DFT results

zinc blende beryllium telluride (carriers: both) was studied in full matrix elements in PBEsol, on HSE06's bands, where its electron mobility μ_e (full matrix elements) equals 430 cm2/V·s and its μ_p (full-matrix-element calculation) equals 570 cm2/V·s. Sc6ZrTe9 (P-31m) was studied in r²SCAN, where its V/N equals 28 Å³ per atom. Within r²SCAN, Sr2Ca2Dy2NiAl2O11 (C2/m) is found to have a formation energy of -3.2 eV/atom. Zr3Nb2 (R-3m) was studied in r²SCAN, from the optical spectrum, where its conduction-electron plasma energy equals 4.33 eV. Within r²SCAN, GaAl4N5 (P3m1) is found to have a magnetic moment of 0.0 μB/atom. K3Cu7O5 (P-62c) (temperature: 300) was studied in Boltzmann equation in PET-MAD, on a structure that the potential relaxed and DFT didn't, where its κ_C/(κ_P + κ_C) at room temperature (phonon BTE, ML potential) equals 21.44 %, its four-phonon scattering fraction for heat-carrying phonons at room temperature (BTE, MLIP) equals 15.3 %, its MFP below which phonons contribute 50% of κ_lat at room temperature (ML potential, BTE) equals 15.2 nm, its a-axis lattice thermal conductivity at room temperature (BTE, machine-learned potential) equals 1.35 W/m-K, its lattice contribution to the thermal conductivity along b at room temperature (Boltzmann transport, ML interatomic potential) equals 1.35 W/m-K and its κ_ph ∥ c (300 K, BTE, ML potential) equals 0.99 W/m-K. Within HSE, MgTeSe (Pmn21) is found to have a calculated band gap of 1.2 eV. BiCuTe2 (R3m) (temperature: 300, bands: hse06) was studied in derived from Boltzmann transport at a constant relaxation time (r²SCAN's bands fitted to HSE06's, with spin-orbit coupling), and from Boltzmann transport with scattering in proportion to the density of states (r²SCAN's bands fitted to HSE06's, with spin-orbit coupling), where its S (undoped, T = 300 K, consensus of the CRTA and DOS scattering models) equals -60 μV/K. Within r²SCAN, Zr5Cu4 (I4/mmm) (remark: the magnetic order is undecided) is found to have a magnetic moment of 0.0 μB/atom. LaCuZnP2 (P2/m) was studied in r²SCAN, where its V/N equals 19 Å³ per atom. YHfTaO6 (P312) was studied in r²SCANh, where its static dielectric constant ε_0 equals 22. Within r²SCAN+U, AlWO4 (C2/m) is found to have a magnetic moment of 0.0 μB/atom. Within r²SCAN+rVV10, α-Bi2O2(SeO3) (Aem2) is found to have a calculated density of 7.61 g cm⁻³, an energy relative to the most stable decomposition products of -52 meV/atom and a cohesive energy of 4.01 eV/atom. Within r²SCAN+rVV10, HgCd2Te2Se (Cmc21) is found to have a magnetic moment of 0.0 μB/atom. ZnTiN2 (Cm) was studied in r²SCANh, where its formation energy equals -1.1 eV/atom. Within r²SCAN, of the electrons alone, at long wavelengths, Rb2NaSbSe2S2 (Fmm2) is found to have a refractive index anisotropy (Δn) of 0.109 and a n of 2.039. Ti2Nb (P-3m1) was studied in r²SCAN+rVV10, where its formation energy equals 0.1 eV/atom. The (210) surface of Nb3Ag (Pm-3n) was studied in r²SCAN+rVV10, where its workfunction equals 4.2 eV. Ac2Cu2O5 (Pbam) was studied in r²SCAN+U, where its magnetic moment equals 0.0 μB/atom. half-Heusler LiCaP (F-43m) was studied in r²SCAN, where its formation energy equals -1.1 eV/atom. Within r²SCAN, VCoGa2 (Pnma) is found to have a formation energy of -0.1 eV/atom. BaMgCdSb2 (Pnma) (temperature: 600, bands: hse06, carriers: electrons, doping: 19) was studied in strained cells' levels (r²SCAN, without spin-orbit coupling), where its deformation potential constant E_1 for electrons equals 3.2 eV. Within r²SCAN, CdInPS (P3m1) (temperature: 300) is found to have a lattice contribution to the c-axis thermal conductivity at room temperature from Boltzmann transport theory at the r2SCAN level of 19.22 W/m-K. CuMgPd2O4 (F222) (temperature: 300) was studied in Boltzmann equation in PET-OMat, on a structure that the potential relaxed and DFT didn't, where its κ_C/(κ_P + κ_C) at room temperature (phonon BTE, ML potential) equals 0.67 %, its four-phonon scattering fraction for heat-carrying phonons at room temperature (BTE, MLIP) equals 12.1 %, its MFP below which phonons contribute 50% of κ_lat at room temperature (ML potential, BTE) equals 108.2 nm, its a-axis lattice thermal conductivity at room temperature (BTE, machine-learned potential) equals 31.34 W/m-K, its lattice contribution to the thermal conductivity along b at room temperature (Boltzmann transport, ML interatomic potential) equals 27.80 W/m-K and its κ_ph ∥ c (300 K, BTE, ML potential) equals 28.98 W/m-K. Cs2Cu7Nb3Te12 (Imm2) was studied in r²SCAN, where its K_0 equals 21 GPa. Cu2WO4 (R-3) was studied in r²SCAN, where its formation energy equals -1.4 eV/atom. Within r²SCAN+U, Mn2HF3 (P42/m) is found to have a formation energy of -2.2 eV/atom. Within r²SCAN, TlPbO3 (R-3) (remark: the magnetic order is undecided) is found to have a maximum local moment m_max of 0.07 μB, a net magnetization of 0.04 T and an absolute spin polarisation at the Fermi level of 23 %. AlB2-type thorium disilicide (spin-orbit: if heavy) was studied in the Boltzmann equation for a metal (r²SCAN, scaled by Ziman's formula, with PBEsol's spin-orbit correction), where its phonon contribution to the resistivity at 77 K from Ziman's formula with the r2SCAN functional and any spin-orbit coupling (SOC) correction equals 2.12 micro-ohm cm. KNa8V3O3S9 (Cmc21) was studied in Boltzmann equation in r²SCAN, where its coherence fraction κ_C/(κ_P + κ_C) at room temperature from r2SCAN BTE calculations equals 44.44 % and its mean relative phonon linewidth at room temperature (BTE, r2SCAN) equals 7.52 %. Within r²SCAN, ZrNb2C3 (Immm) is found to have a r2SCAN Fermi-surface spread of the superconducting gap Δ_k, including any spin-orbit correction of 31 %, a London penetration depth λ_L in the clean limit of 43 nm, a r2SCAN superconducting coherence length in the clean limit, including any spin-orbit correction of 62 nm, a r2SCAN λ⟨ω²⟩ with spin-orbit correction where applied of 1253 meV² and a logarithmic moment ω_log of the Eliashberg spectral function at the r2SCAN level, after any spin-orbit correction of 28.1 meV. Within r²SCAN+rVV10, Li2MgB2 (R-3m) is found to have a formation energy of -0.1 eV/atom.